{"formula": "isolated neutral Mn–W atom pair", "case": "lowest-energy electronic solution found, vs. two non-interacting atoms", "xc": "scalar-relativistic CCSD(T)", "remark": "not checked against measurements; lacks spin-orbit coupling, which matters here; less sure, as one determinant describes the pair poorly", "interaction energy at a separation of 1.5 Å [eV]": 5.549}
{"formula": "isolated neutral Al–Ge atom pair", "case": "lowest-energy electronic solution found, vs. two non-interacting atoms", "xc": "scalar-relativistic PBE0", "remark": "not checked against measurements", "interaction energy at a separation of 1.8 Å [eV]": 1.033, "interaction energy at a separation of 2 Å [eV]": -1.132, "interaction energy at a separation of 2.2 Å [eV]": -2.168}
{"formula": "an isolated pair of neutral He and Os atoms", "case": "lowest electronic state found, relative to the separate atoms", "xc": "scalar-relativistic PBE0", "remark": "not checked against measurements", "interaction energy at a separation of 0.35 Å [eV]": 687.7, "interaction energy at a separation of 0.4 Å [eV]": 485.4, "interaction energy at a separation of 0.45 Å [eV]": 348.9, "interaction energy at a separation of 0.5 Å [eV]": 254.6}
{"formula": "isolated neutral Ne–Xe atom pair", "case": "lowest-energy electronic solution found, vs. two non-interacting atoms", "xc": "scalar-relativistic MP2", "remark": "the same calculation in r2SCAN missed its lab check on noble gases' repulsion below 80 eV", "interaction energy at a separation of 2 Å [eV]": 3.341, "interaction energy at a separation of 2.2 Å [eV]": 1.700, "interaction energy at a separation of 2.4 Å [eV]": 0.839, "interaction energy at a separation of 2.6 Å [eV]": 0.400, "interaction energy at a separation of 2.8 Å [eV]": 0.181, "interaction energy at a separation of 3 Å [eV]": 0.075}